crystal & symmetry & system & functional & remark & result \\
\hline
a-InGaZnO$_4$ at a low density of 4.75 g/cm³ & - & O atom (bonded to 1 In, 1 Ga and 1 Zn; 3.76 Å from the defect) at an O vacancy holding one H (charge -1; as H on metal; the missing O was bonded to 3 In; nearest metals In at 2.0 Å, In at 2.6 Å, In at 2.9 Å, Zn at 3.1 Å and In at 3.6 Å) & HSE06 on r²SCAN geometries & such values missed their lab check; a learned potential made the glass; metals trap two of the electrons, and in HSE06 such forms are almost never as stable as charge +1 & quadrupole coupling C_Q of ¹⁷O 5.23 MHz \\
wurtzite Al0.67Sc0.33N with La on 8.33% of the cation sites & - & (0001) film at +3% biaxial strain, one quasi-random Al28Sc16La4N48 cell & r2SCAN meta-GGA & not checked against measurements & longitudinal sound speed along c at open circuit 7.81 km/s \\
GaSb & F-43m & Ca on Ga's site at the antiphase boundary on (110), charge -1, relative to its site in the bulk & r²SCAN (VASP) & not checked against measurements; at some site the defect moved away as it relaxed & site energy (1.0 Å from the fault's middle, beside 1 Ga and 3 Sb) 0.500 eV; site energy (3.3 Å from the fault's middle, beside 4 Sb) -0.068 eV; site energy (5.4 Å from the fault's middle, beside 4 Sb) 0.016 eV \\
chlorinated monoclinic HfO2(-111), with 9.2 Cl per nm² & - & reaction Hf* + 4 Cl* + 2 Hacac(g) → Hf vacancy + HfCl2(acac)2(g) + 2 HCl(g) at a top Hf atom (originally bonded to 4 O and 3 Cl), 1.31 nm² cell & rev-vdW-DF2//r²SCAN+rVV10 & r2SCAN+rVV10 missed its lab check on which materials etch; includes the strain of a crowded layer; may include a rearrangement of the surface & overall reaction energy per atom removed -0.02 eV \\
aqueous SiF$_3$-OSiF$_3$ + F⁻ reaction (Si–O cleavage, SiO$_2$ cluster model) & - & 3 further explicit waters, etchant at 1 mol/L, associative path & ωB97M-V/C-PCM//B3LYP-D4 & this method missed its lab check & Gibbs energy of the first intermediate relative to the separated reactants (adduct, 25 °C) -55.6 kJ/mol; Gibbs energy of the second transition state relative to the separated reactants (Si-O forms, 25 °C) -43.9 kJ/mol; Gibbs energy of the second intermediate relative to the separated reactants (adduct, 25 °C) -67.8 kJ/mol; Gibbs energy of the third transition state relative to the separated reactants (Si-O breaks and 3 H transfers, 25 °C) -26.4 kJ/mol; Gibbs energy of the product complex relative to the separated reactants (25 °C) -55.4 kJ/mol \\
rutile-phase TiO$_2$ & - & (111) film at +1% biaxial strain, space group C2 & DFT (PBEsol) & not checked against measurements & lowest zone-center optical phonon (24-atom cell, no LO-TO splitting) 20 cm-1; highest zone-center optical phonon (24-atom cell, no LO-TO splitting) 783 cm-1 \\
In-Ga-O in the amorphous phase (In:Ga at. ratio 1:1) & - & O atom (bonded to 1 In and 2 Ga at 1.82 to 2.18 Å), defect-free, quenched sample 3 & LAK on r²SCAN geometries & such values missed their lab check; a learned potential made the glass & quadrupole coupling C_Q of ¹⁷O 4.26 MHz \\
an isolated pair of neutral Al and Pt atoms & - & lowest electronic state found, the interaction energy over the bare nuclei's repulsion & scalar-relativistic r²SCAN & not checked against measurements & screening function (0.6 Å apart) 0.0334; screening function (0.7 Å apart) 0.0230; screening function (0.8 Å apart) 0.0161 \\
electron-impact dissociative attachment of CH$_3$CF$_3$ gas forming CH$_3$CF$_2$ and F⁻ & - & parent molecule: 1,1,1-trifluoroethane & CCSD(T)//ωB97X-D3(BJ) & not checked against measurements & thermochemical threshold energy at 0 K 2.10 eV \\
formation of Ir(acac)* and CH$_3$C(O)CC(CH$_3$)O* from the adsorbed acetylacetonato complex Ir(CH$_3$C(O)CC(CH$_3$)O)(acac) on Ir(211) & - & acac: acetylacetonate & optB88-vdW//rev-vdW-DF2 & the same calculation in rev-vdW-DF2 missed its lab check & activation barrier from the adsorbed reactant 0.86 eV \\
bond scission in a free W(CO)$_2$(N$_2$) molecule to form W(CO)$_2$ and N$_2$ & - & - & PBE0-D3(BJ)//ωB97X-D3(BJ) & not checked against measurements & bond dissociation energy at 0 K 1.51 eV \\
Ru(10$\bar{1}$1) with one Ru atom 4.4 Å below the surface replaced by Br & - & - & RPBE on rescaled rev-vdW-DF2 geometries & the same calculation in rev-vdW-DF2 missed its lab check on pure metals & substitution energy (Br taken from gaseous HBr minus ½ H2, Ru returned to solid Ru) 4.74 eV \\